{"formula": "Sr2Bi3 intermetallic", "sg": "Immm", "xc": "HSE12s", "D(E) averaged from about 0.2 eV below to about 0.2 eV above EF [states/eV per atom]": 0.401}
{"formula": "Sc4ZrN4", "sg": "I4/m", "case": "(101) surface, 11.4 Å film", "xc": "GGA-PBEsol", "D(E) averaged from about 0.2 eV below to about 0.2 eV above EF [states/eV per atom]": 0.450}
{"formula": "LuPb2 intermetallic", "sg": "I4/mmm", "case": "(100) slab, 11.5 Å film", "xc": "GGA-PBEsol", "D(E) averaged from about 0.2 eV below to about 0.2 eV above EF [states/eV per atom]": 0.864}
{"formula": "Ti3In intermetallic", "case": "slab model of the (001) surface, about 10 Å thick ({10-10} on the underlying hexagonal axes), with Tl for the outermost In", "xc": "GGA-PBEsol", "D(E) averaged from about 0.2 eV below to about 0.2 eV above EF [states/eV per atom]": 1.121}